r2SCAN+rVV10//rev-vdW-DF2 gives θ-CuAl2(001), Al-terminated: cyclo[CCH2CH2CHCHCH2CH2CH]* → cyclo[CCH2CH2CHCHCHCH2CH]* + H* (remark: the same calculation in rev-vdW-DF2 missed its lab check) an activation barrier from the adsorbed reactant of 1.35 eV.
rev-vdW-DF2 predicts that NH2NH* → NH2N* + H* on Ru(10-11) (remark: this method missed its lab check) has an activation barrier from the adsorbed reactant of 1.31 eV.
optB88-vdW//rev-vdW-DF2 gives dissociation of adsorbed cyclo[C(CHC)CHCHCHCHCH] into cyclo[C(CC)CHCHCHCHCH]* and H* on Mo(111) (remark: the same calculation in rev-vdW-DF2 missed its lab check) an activation barrier from the adsorbed reactant of 1.07 eV.
RPBE//rev-vdW-DF2 predicts that the reaction cyclo[CCCHCHCH]* → CCHCHCHC* on Si-terminated C49-TiSi2(021) (axes a < c < b) (remark: a much lower path may exist) has an activation barrier from the adsorbed reactant of 1.25 eV.
rev-vdW-DF2 predicts that the reaction NiCl2* → NiCl* + Cl* on Ni/Si-terminated NiSi(111) (remark: this method missed its lab check; it probably has a faster way to split) has an activation barrier from the adsorbed reactant of 0.20 eV and an energy of the transition state relative to the gas-phase reactant of -3.94 eV.
optB88-vdW//rev-vdW-DF2 predicts that the reaction Ti(N(CH3)2)2* → Ti(CH3NCH2)(N(CH3)2)* + H* on N/Ti-terminated TiN(100) (remark: the same calculation in rev-vdW-DF2 missed its lab check; the barrier may be too low, as DFT didn't follow the whole path; the top lies below the separated reactants or products) has an activation barrier from the adsorbed reactant of 0.46 eV.
optB88-vdW//rev-vdW-DF2 predicts that the decomposition of surface-bound H2 to 2 surface-bound hydrogen atoms on Rh(111) already carrying 7.9 O per nm² (1.01 nm² cell) (remark: the same calculation in rev-vdW-DF2 missed its lab check on clean surfaces' barriers; the layer rearranges into a higher form than its reference, and a lower one may exist; the search may have missed a lower arrangement of the layer; getting through the layer probably has a higher barrier) has an activation barrier from the adsorbed reactant of 0.37 eV, a reverse activation barrier from the separately adsorbed products of 0.53 eV and an energy of the transition state relative to the gas-phase reactant of 0.27 eV.
RPBE//rev-vdW-DF2 gives the reaction Co(tmeda)* → Co* + tmeda* on Si-terminated CoSi2(111) precovered with 2.7 Co per nm² (1.12 nm² cell, tmeda: tetramethylethylenediamine) (remark: the barrier may be far too high, as the path may not begin at the reactant's lowest pose) an activation barrier from the adsorbed reactant of 1.13 eV, a reverse activation barrier from the separately adsorbed products of 1.16 eV and an energy of the transition state less that on the clean surface, both relative to the gas of 0.55 eV.
r2SCAN+rVV10//rev-vdW-DF2 predicts that the reaction CHCC* → CHC* + C* on Ir(211) (remark: the same calculation in rev-vdW-DF2 missed its lab check) has an activation barrier from the adsorbed reactant of 1.05 eV.
r2SCAN+rVV10//rev-vdW-DF2 gives the reaction SiClCH2CHCH2* → SiCH2CHCH2* + Cl* on Co/Si-terminated CoSi(100) (remark: the same calculation in rev-vdW-DF2 missed its lab check; close to its periodic image, so may depend on the cell's size; the slab's lower magnetic state isn't used) an activation barrier from the adsorbed reactant of 0.42 eV.
RPBE//rev-vdW-DF2 predicts that the reaction Al(CH3CH(CH2)CH3)2(Me-amd)* → Al(CH3CH(CH2)CH3)2* + Me-amd* on Al/Sc-terminated Al3Sc(111) (Me-amd: N,N'-dimethylacetamidinate) (remark: the reactant is unbound in this method, so this means little) has an activation barrier from the adsorbed reactant of 0.38 eV.
rev-vdW-DF2 gives the step c-[CH(SiI2)CHCHCHCH](ad) → c-[CH(SiI)CHCHCHCH](ad) + I(ad) on the Si-terminated (011) facet of PtSi (b < a < c) (remark: this method missed its lab check) an activation barrier from the adsorbed reactant of 0.41 eV.
r2SCAN+rVV10//rev-vdW-DF2 gives CCN* -> C2* + N* on IrSi(011) with Si termination, in the b < a < c setting (remark: the same calculation in rev-vdW-DF2 missed its lab check; a much lower path may exist) an activation barrier from the adsorbed reactant of 3.16 eV.
optB88-vdW//rev-vdW-DF2 gives Ta(NH)Br* dissociation into TaBr* + NH* on the nitrogen-terminated (10-11) surface of ε-TaN (remark: the same calculation in rev-vdW-DF2 missed its lab check; the saddle has no imaginary mode on a rigid slab) an activation barrier from the adsorbed reactant of 0.80 eV.
optB88-vdW//rev-vdW-DF2 gives MoO(NH3)* → MoO(NH2)* + H* on the Mo/N-terminated β-Mo2N(001) surface (remark: the same calculation in rev-vdW-DF2 missed its lab check) an activation barrier from the adsorbed reactant of 0.50 eV.
RPBE//rev-vdW-DF2 gives the reaction CH3C(CH)NC(CH3)NC(CH2)CH2* → CH3C(C)NC(CH3)NC(CH2)CH2* + H* on Cu(111) an activation barrier from the adsorbed reactant of 1.97 eV.
r2SCAN+rVV10//rev-vdW-DF2 predicts that HCN(ads) → CN(ads) + H(ads) on tetragonal MoSi2(110) (Mo/Si termination) (remark: the same calculation in rev-vdW-DF2 missed its lab check; a much lower path may exist) has an activation barrier from the adsorbed reactant of 1.68 eV and an energy of the transition state relative to the gas-phase reactant of -0.71 eV.
RPBE//rev-vdW-DF2 gives the reaction acac* → CH3CCHC(CH3)O* + O* on Al-terminated RuAl(100) (acac: acetylacetonate) an activation barrier from the adsorbed reactant of 0.64 eV.
RPBE//rev-vdW-DF2 predicts that the reaction NbH3Cp2* → NbH3(cyclo[CCHCHCHCH])(Cp)* + H* on Si-terminated NbSi2(10-12) (remark: the barrier may be far too high, as the path may not begin at the reactant's lowest pose) has an activation barrier from the adsorbed reactant of 0.83 eV and an energy of the transition state relative to the gas-phase reactant of 0.67 eV.
optB88-vdW//rev-vdW-DF2 gives the reaction AlH(CH3)* → Al(CH3)* + H* on Al-terminated Al3Ta(110) (remark: the same calculation in rev-vdW-DF2 missed its lab check; the top lies below the separated reactants or products) an activation barrier from the adsorbed reactant of 0.45 eV.